Computed values

At the B3LYP-D4/C-PCM with 12 explicit outer waters level, [Fe(C<sub>3</sub>H<sub>4</sub>N<sub>2</sub>)<sub>2</sub>(H<sub>2</sub>O)<sub>4</sub>]²⁺ in aqueous solution (octahedral, quintet, ligand bound by 2 ring N, protonated at ring N ×2; ligand, in any protonation state: imidazole) shows a mean Fe–N_ring bond distance of 2.128 angstrom, an average Fe–OH₂ bond length of 2.218 angstrom, a number of hydrogen bonds donated to outer-sphere water molecules of 9 and a number of hydrogen bonds accepted from outer-sphere water molecules of 2.